First-principles data

At the r²SCAN+rVV10 level, orthorhombic ordered In$_{0.8}$Ga$_{0.2}$N (010) (Cmc2$_{1}$) shows a surface energy of 1.7 J/m2.

At the r2SCAN meta-GGA level, orthorhombic Zr$_{4}$BeB$_{7}$ (110) (Cmm2) shows a surface energy of 3.1 J/m2.

At the r2SCAN meta-GGA level, the (111) surface of TlLaTeSe (F-43m) shows a surface energy of 0.4 J/m2.

At the r²SCAN+rVV10 level, the (106) surface of orthorhombic TeO$_{2}$ (tellurium(IV) oxide) (Pbca) shows a surface energy of 0.4 J/m2.